Crystal & Case & Method & Remark & Result \\
\hline
a-InGaZnO$_4$ (cooling rate 3 K/ps) & O atom (neighbours Ga at 1.88 Å (which has 3 O), Ga at 1.89 Å (4 O), In at 2.16 Å (5 O); 2.55 Å from the defect) at interstitial H (charge -1; as H on metal; nearest metals Ga at 1.6 Å, In at 2.1 Å, Zn at 2.6 Å, Zn at 3.2 Å and Zn at 3.3 Å) & HSE06 ΔSCF on r2SCAN geometries & not checked against measurements; a learned potential made the glass; usually not the lowest form at this charge; includes a lasting rearrangement of the glass; without the cell's charged background, about 0.2 eV higher per unit of positive charge & O 1s binding energy relative to the average for oxygen in the defect-free film 0.00 eV \\
zinc-blende Ge$_{0.5}$Si$_{0.5}$ & Sb$_{\mathrm{Si}}$ center, ordered cell, defect charge +1, scattering by free carriers not included & PBEsol (partly with r2SCAN force constants) + T-matrix and Boltzmann transport & the same calculation in r2SCAN missed its lab check on dopants that give free carriers; the real, disordered material conducts heat much less well & threshold defect concentration (10% decrease in lattice thermal conductivity κ$_{lat}$, 300 K) 2.8e+18 cm^-3; threshold defect concentration (50% decrease in lattice thermal conductivity κ$_{lat}$, 300 K) 7.2e+19 cm^-3 \\